Computed values

We ran GGA-PBEsol on neutral nitrogen at an interstitial site in Rh5Ba2Ge4 (Fmmm) (33 atoms per supercell, pure elements as reference) and found that its formation energy is 0.47 eV.
When a neutral iridium-on-titanium antisite in IrTi2 (I4/mmm) (27-atom supercell, Ir-rich conditions) is calculated with PET-MAD-S 1.6 (machine-learned potential), the formation energy is -1.07 eV.